When Si substituting for Ni at the Σ5 (310)[001] symmetric tilt grain boundary in CsCl-type NiAl (most stable site, one solute atom per 0.78 nm²) is calculated with r²SCAN, the shortest Si-Ni distance from the solute is 2.16 Å, the shortest Si-Al distance from the solute is 2.37 Å and the V_Vor(Si solute) is 12.5 Å³.